Within DFT-PBEsol, Bi₄O₄TeSe (Cmmm) is found to have a formation enthalpy of -1.01 eV/atom.